First-principles data

ZrTaAs (I4/mmm) | r2SCAN meta-GGA | ρλ along the worst axis: 20.4 ×10⁻¹⁶ Ω m²